La2InSi2 (P4/mbm), neutral La-on-In antisite, 30-atom cell, from the pure elements
functional: SevenNet-l3i5 (machine-learned potential)
remark: doubtful
defect formation energy: 0.47 eV

Sr3PdSn3Bi2, thin (10-10)-oriented layer, thickness ≈ 14 Å, indices referred to the ordered cell
functional: HSE06
remark: doubtful
work function: 2.97 eV

Ir3InB (Pm-3m), neutral B vacancy, 40-atom cell, from the pure elements
functional: r2SCAN
defect formation energy: 0.13 eV

Pt2Pd2Ni5 (C2/m), (100) surface, 5.2 Å film
functional: HSE06
remark: doubtful: it includes the strain energy of another functional's geometry
surface energy: 1.78 J/m²

Co4V2Si3Ge (No. 38)
functional: r²SCAN+rVV10
remark: doubtful: it includes the strain energy of another functional's geometry
energy of formation: -0.19 eV per atom

Cs2RbNbOF5 (I4mm)
functional: PBEsol
remark: without LO-TO splitting
top optical phonon: 835 cm⁻¹

RaIn2P2 (No. 194), neutral Ra vacancy defect (Vac_Ra), 30-atom simulation cell
functional: r2SCAN
remark: doubtful
net spin moment of the cell: 0.444 μB
largest spin moment on one atom: 0.011 μB

(010) Zr2N2O surface (No. 12), slab thickness = 8.5 Å
functional: MACE-MPA-0+D3(BJ) (machine-learned potential)
surface energy: 1.54 J/m²

(100) Cu2InSn surface (No. 59), slab thickness = 8.1 Å
functional: HSE06
computed band gap: 0.00 eV

CsTlF2 (No. 12)
functional: HSE06
energy of formation: -2.24 eV per atom

pentamolybdenum trisilicide (Mo5Si3) (No. 15), Zr replacing Mo (Zr_Mo) (6-fold site), on 1 of 20 sublattice sites
functional: PBEsol
density of states within about 0.4 eV of the Fermi level: 0.632 states/eV per atom

Sc2S2Se (No. 71)
functional: PBEsol
mean electron mass: 0.42 electron masses

monoclinic silver carbonate
functional: r2SCAN
bulk modulus: 67 GPa

(110) Ba2Au surface (No. 227), slab thickness = 11.6 Å
functional: v2-sregTM
work function: 2.50 eV

Co3PdNi3 (No. 146), neutral Pd vacancy defect (Vac_Pd), 28-atom cell, chemical potentials of the pure elements
functional: SOGGA
remark: doubtful: it includes the strain energy of another functional's geometry
defect formation energy: 2.34 eV

Nb2WMoSe8 (P-6m2)
functional: r²SCAN+D3(BJ)-ATM
density of states within about 0.4 eV of the Fermi level: 0.393 states/eV per atom